Crystal, Space group, System, Method, Remark, Result
polar orthorhombic (Pca21) HfO2 with Al on 6.25% of the cation sites and compensating vacancies on 1.56% of the O sites, -, "biaxially strained (+1%) (111) film, single Hf30Al2O63 SQS, coherent polarization reversal by exchange of the polar and nonpolar spacer layers", r²SCAN+rVV10, not checked against measurements, "transition-state energy for polarization switching, relative to the initial polar state 61.2 meV per formula unit; end-point energy difference of the switching path (final minus initial) at fixed dopant arrangement 25.4 meV per formula unit; spontaneous polarisation along c, taken as half the switched charge 42.2 μC cm⁻²; spontaneous polarization Ps perpendicular to the film plane 24.3 μC cm⁻²"
wurtzite Al0.83Sc0.17N with 12.5% In on the cation sublattice, -, "0 GPa, Al34Sc8In6N48 quasirandom supercell, single configuration", r2SCAN meta-GGA, -, static dielectric constant perpendicular to c at fixed strain 9.11; ε33^S (static) 11.27
amorphous In-Ga-Zn oxide (In:Ga:Zn = 2:1:2), -, "O atom (bonded to 1 In, 1 Ga and 2 Zn; 3.21 Å from the defect) at interstitial H (charge -1; as H on metal; nearest metals Zn at 1.6 Å, Zn at 1.7 Å, Ga at 2.8 Å, Zn at 3.3 Å and Ga at 3.3 Å)", LAK on r²SCAN geometries, such values missed their lab check; a learned potential made the glass; usually not the lowest form at this charge, electric quadrupole coupling constant C_Q of the O-17 nucleus 2.28 MHz
am-InGaZnO4, -, "Zn atom (bonded to 4 O; 3.67 Å from the defect) at interstitial H (charge -1; as a hydroxyl; nearest metals Ga at 2.7 Å, In at 2.8 Å, In at 2.8 Å, Zn at 2.9 Å and In at 2.9 Å)", r2SCAN meta-GGA, "not checked against measurements; a learned potential made the glass; it may ionize in a larger cell; metals trap two of the electrons, and in HSE06 such forms are almost never as stable as charge +1; without the cell's charged background, about 0.2 eV higher per unit of positive charge; with the core hole its sign may differ", initial-state Zn 1s binding energy relative to the average for zinc in the defect-free film 0.04 eV; initial-state Zn 1s core-level binding energy shift relative to the same atom in the defect-free structure -0.04 eV
Ru, "P6_3/mmc, No. 194", "tin as a solute on the (0001) face, unreconstructed vicinal (01-19) surface, close-packed A-type step (square microfacet), alternating A and B steps, average terrace width 10.5 Å, one Sn per 8.1 Å of step length", RPBE on rescaled PBEsol geometries, not checked against measurements, energetic preference for the best step site over the best terrace site (positive for accumulation at steps) 0.34 eV; change in step energy per unit length on moving Sn from the terrace to the step -41 meV/Å; log10 enrichment factor of the preferred step site over the preferred terrace site from dilute-limit Boltzmann statistics at 25 °C 5.7; log10 enrichment factor of the preferred step site over the preferred terrace site from dilute-limit Boltzmann statistics at 200 °C 3.6; log10 enrichment factor of the preferred step site over the preferred terrace site from dilute-limit Boltzmann statistics at 400 °C 2.5
Si-Si oxidation in the Si(SiH3)F2-SiH3 silicon cluster model by HOCl(aq), -, "3 more waters included explicitly, 1 mol dm⁻³ etchant, oxidation proceeds stepwise", PBE0-D3(BJ)/SMD//B3LYP-D4, "this method missed its lab check; in ωB97M-V/SMD it lies below a neighboring minimum, so is no barrier from that side", free energy of TS1 (Si–O formation with H transfer) relative to the isolated reactants at 25 °C 29.4 kJ mol⁻¹
gaseous Sn(allyl)Me3, -, name: (allyl)trimethyltin, ωB97M-V//ωB97X-D3(BJ), the ion is at best metastable, contribution of carbon 2p atomic orbitals to the molecular orbital holding the excess electron in the relaxed anion 35 %; contribution of tin 5p atomic orbitals to the molecular orbital holding the excess electron in the relaxed anion 31 %; contribution of tin 5s atomic orbitals to the molecular orbital holding the excess electron in the relaxed anion 16 %; contribution of carbon 2s atomic orbitals to the molecular orbital holding the excess electron in the relaxed anion 7 %; fraction of the relaxed anion's excess-electron orbital outside the occupied free-atom shells 8 %; excess-electron orbital RMS radius (optimised anion) 2.8 Å
gas-phase DEA reaction Y(SiH3)Cl2 + e⁻ → Y(SiH3)Cl + Cl⁻, -, -, ωB97M-V//ωB97X-D3(BJ), not checked against measurements, thermodynamic energy threshold E_thr at 0 K 1.83 eV
ZnS, F-43m, "slip by 1/6[11-2] on (111), in the glide set, under 2% tensile biaxial strain in the plane", r2SCAN meta-GGA, not checked against measurements, "unstable stacking fault energy γ_usf with relaxation only normal to the slip plane 693 mJ/m²; fraction of the full slip at which the generalized stacking fault energy peaks, relaxed only along the normal 0.5; theoretical shear strength from the maximum slope of the γ-surface slip path, with relaxation only perpendicular to the slip plane 10.26 GPa; generalised stacking fault energy at complete slip, with relaxation restricted to the normal direction 15.9 mJ/m²"
dried amorphous SiO2 surface exposing strained Si sites (free OH density 1.4 nm⁻²), -, "reaction MoO2Cl2 → MoO2Cl2* (in which the surface's O-Si bond parts) at a full inhibitor layer of aniline (bound by aniline → C6H6N* + H*; 1.4 per nm²), less one molecule per cell,, cell footprint 1.45 nm²", r²SCAN+rVV10, an unconfirmed saddle; one patch of a glass that a learned potential made; the slab has a lower form, Bader charge on the reacting Si atom in the transition state 3.31 e; Bader charge on the reacting Mo atom in the transition state 2.46 e
MoCl5 on clean monoclinic ZrO2(-111), -, "coverage 0.75 per nm², reacted: split into MoCl4 (on O and Zr) and Cl (on Zr), 1 Mo-Cl bond opened", HSE06-D3//r²SCAN+rVV10, not checked against measurements; other products may be lower, reactive adsorption energy relative to the gas-phase molecule (negative = exothermic) -4.20 eV
the gas-phase dissociative ionization e⁻ + CHF2Cl → CF2Cl⁺ + H + 2 e⁻, -, -, CCSD(T)//ωB97X-D3(BJ), -, thermodynamic energy threshold E_thr at 0 K 12.83 eV
"N_O with an additional H near the a-SiO2/a-InGaZnO4 interface, model 2", -, "within non-crystalline InGaZnO4, 1.5 Å from interface no. 1", HISS, one site in one model; the passivant doesn't stay bonded at the defect; a nearby site is lower; a lower state of another sort isn't counted; includes a wider rearrangement of the stack; an unsure charge correction; its depth differs with its charge; not checked against measurements, binding energy with respect to atomic H (positive = exothermic binding) at EF = EV + Eg/2 of amorphous InGaZnO4 4.86 eV
Si(100)(2×1) with two H atoms per dimer (one on each Si), -, "etch step (*Si)2(*SiH)SiH + H(g) → (*Si)(*SiH)SiH2 + *Si (H• breaking the Si-Si back bond; doped with P; P in place of a subsurface Si, two bonds from the site), computational cell spanning 1.18 nm² in the surface plane", r²SCAN+rVV10, "for very heavy doping, and the dopant's effect is uncertain by about 0.1 eV", new Si-H bond length in the product 1.52 Å
pseudomorphic palladium on iridium (100), -, 2 monolayers, r²SCAN+rVV10, -, "electron work function 5.14 eV; shortest bond from the contact layer to a substrate Ir atom 2.73 Å; Bader atomic charge averaged over the first layer 0.04 e; surface-layer spin moment per atom, magnitude, from Hirshfeld analysis 0.00 Bohr magnetons; top-layer d-band center, εd − EF -1.82 eV"
formation of the NH2⁻ fragment ion from gas-phase GaCl(NH2)⁻ by neutral loss of GaCl, -, -, ωB97M-V//ωB97X-D3(BJ), not checked against measurements, dissociation energy D_0 2.96 eV
vacant O site in amorphous Ga–Zn oxide (Ga:Zn = 1:2), -, averaged over O sites with 1 Ga + 2 Zn neighbours, r2SCAN meta-GGA, a learned potential made the glass; not checked against measurements, site energy relative to the O-site mean in charge state +2 -0.13 eV
HfZrO4, Pc, "Rh on Hf's site, polar orthorhombic phase, Hf and Zr in alternate (001) planes, charge -3, atom: Zr with 7 O at 2.07 to 2.32 Å and 1 Rh at 2.74 Å, 2.7 Å from the defect", r2SCAN meta-GGA, -, QTAIM atomic charge of Zr in the ground state 2.58 e; change in Zr Bader charge relative to the perfect crystal -0.09 e
Cl_O in amorphous In-Ga-Zn-O (In:Ga:Zn = 5:1:3), -, "O position, pre-defect bond distances (Å): 1.99 (Zn), 2.08 (In), 2.12 (Zn), 2.19 (In)", HSE06 (relaxed in HSE06), a learned potential made the glass; not checked against measurements; one site in one model; may include the glass's own relaxation; includes a lasting rearrangement of the glass, (+1/−1) level's depth below the conduction band minimum -1.17 eV
amorphous In-Ga-Zn-O (In:Ga:Zn = 2:1:3), -, "Zn atom (bonded to 3 O; to 4 O without the defect; 1.61 Å from the defect) at an O vacancy (charge 0; the missing O was bonded to 2 In and 2 Zn; nearest metals Zn at 1.6 Å, In at 1.7 Å, In at 2.4 Å, Zn at 2.4 Å and Zn at 3.7 Å)", LAK on r²SCAN geometries, such values missed their lab check; a learned potential made the glass, ⁶⁷Zn NMR quadrupolar coupling parameter C_Q -12.3 MHz
"GaN, layered hexagonal, buckling suppressed by constraint, Lu dopant on 8.33% of cation sites", -, "epitaxially strained to the (0001) plane of the wurtzite phase at 0% biaxial strain, single Ga44Lu4N48 SQS", r²SCAN+rVV10, not checked against measurements, cell parameter a 3.221 Å; c-axis lattice constant 5.069 Å
second transition state in the aqueous oxidation of the Ge-Si bond of Ge(GeH3)(SiH3)(OH)-SiH3 (a cluster model of SiGe) by HO2⁻, -, "3 further explicit waters, etchant at 1 mol/L, multistep oxidation; at this point: Ge-Si breaks", ωB97M-V/SMD//B3LYP-D4, -, Wiberg bond order between the central Ge and the leaving Si 0.25; IAO-derived charge of the germanium center 0.10 e; IAO atomic charge on the departing Si atom 0.91 e
2H-AlN, -, "C in an interstitial position (C(i)), charge +3, spin 1/2, about C3v symmetry, nucleus: N with 1 C at 1.47 Å and 3 Al at 1.94 to 2.01 Å, 1.47 Å from the atom with the most spin, mean of 3 alike", r²SCAN on HSE06 geometries, "this charge is never the stable one; a lower, rearranged state exists; in a test radical the isotropic part was over 25% off the all-electron value", isotropic hyperfine parameter A_iso of ¹⁴N 12.5 MHz; nitrogen-14 anisotropic hyperfine parameter (A∥ − a)/2 4.95 MHz
MoI2 adsorbed on Si-terminated Mo3Si(110), -, -, r²SCAN+rVV10//rev-vdW-DF2, the same calculation in rev-vdW-DF2 missed its lab check, "formation energy relative to Mo(s), HI(g) and H2(g) -2.98 eV"
Au, Fm-3m, -, r2SCAN meta-GGA, not checked against measurements, bulk ballistic conductance per unit area along [100] at 300 K 0.867 ×10¹⁵ S/m²
zinc-blende SiGe, "F-43m, No. 216", "H–vacancy defect pair (H(i)–V(Si)), chemically ordered alloy, defect charge 0, total spin 1/2, approximate point group Cs", PBEsol on HSE06 geometries, -, total spin population on the Ge atoms 0.61 electrons; total spin population on the H atoms 0.03 electrons; total spin population on the Si atoms 0.36 electrons
β-ZrF4 (-111) surface, -, "reaction Zr(acac)* + F* + Hacac(g) → Zr(acac)2* + HF(g) at a top Zr atom (originally bonded to 6 F), simulation cell with a 1.80 nm² cross-section parallel to the surface", ωB97M-V//r²SCAN+rVV10, not checked against measurements, reaction energy ΔE for taking up the ligand -0.02 eV
BN, F-43m, "H on N's site, charge +1, 1 unpaired electron", DFT (PBEsol), "from a small supercell, whose images affect the defect strongly", minimum hydrogen–boron separation r_min 1.25 Å; bond-stretching force constant k between H and its nearest B neighbor 10.6 eV/Å²; distance from H to each of its 2nd to 3rd closest B neighbors 1.94 Å; k_stretch(H–B) for the 2nd–3rd closest B atoms to H -0.7 eV/Å²; H–B distance (4th nearest B atom) 1.94 Å; k_stretch(H–B) for the 4th nearest B -0.1 eV/Å²
"isolated Li adatom on free-standing 1H-phase monolayer MoS2 with one S vacancy in the top surface, strained biaxially by +4% (tensile)", -, adsorption site on approach from below, r²SCAN+rVV10, this method missed its lab check, out-of-plane position relative to the sheet center plane -2.95 Å
shorted ferroelectric capacitor of (001)-oriented ZrO2 (space group Pca2_1) with LaO-terminated LaNiO3(001) electrodes, -, "8 cation planes thick, cubic perovskite LaNiO3 strained to fit the film, abrupt single-domain model, polarization counted from cubic fluorite", LDA on r²SCAN+rVV10 geometries, not checked against measurements; the electrode is strained by up to 5.7%; an electrode reconstructed, out-of-plane E-field in the film (negative if depolarizing) -1.7 MV/cm
intermediate (INT) along the aqueous-phase pathway for Si–N bond breaking by the HF2⁻ anion in the Si(CH3)(OH)2-NHSiH3 cluster model of SiCN, -, "3 further explicit waters, etchant at 1 mol/L, associative path; at this point: adduct", B3LYP-D4/C-PCM, -, Si-N bond distance (bond to the leaving group) 2.182 Å; Si–F distance to the incoming group 1.702 Å; angle subtended at the central atom by the added group and the leaving group 175 deg
[Hg(NH3)2(H2O)3]2+ in water, -, "triangular bipyramid, multiplicity 1", B3LYP-D4/C-PCM with no outer waters, -, distance from the most positive H to its bonded O atom 0.971 Å; ZPE 383.8 kJ mol⁻¹; CN_Hg 5